Computed values

According to HSE06+D3, Pb23SnO24 (Amm2) has an E_form of -1.06 eV per atom.